Simulation summary

Crystal, Space group, Case, Theory, Remark, Result
Ru₃PtNi₂, #51, -, HSE06, -, density of states within about 0.4 eV of the Fermi level 0.897 states/eV per atom
CrFe2Ni5, I4/mmm, -3% biaxial strain in the (001) plane, PBEsol, doubtful, strain normal to the (001) plane 2.970 %